Simulation summary

compound	space group	case	functional	remark	E<sub>form</sub> (E<sub>F</sub> at midgap) [eV]
beta-GaSe	P63/mmc	I on Se's site, in the growth that favours it most	r2SCAN+rVV10 with HSE06 band edges	-	1.41
MgPSeS<sub>2</sub>	No. 12	As<sub>S</sub>, in the growth that favours it most	r2SCAN+rVV10 with HSE06 band edges	further charges may be stable	1.61